Simulation summary

Be2 C1 N4 Si1 [I2₁2₁2₁, no. 24] | PBEsol (remark: doubtful: the cell and its end members may not have kept one structure) | BeCN₂–BeSiN₂ mixing energy (I4̄2d endmembers as reference): 128.5 meV atom⁻¹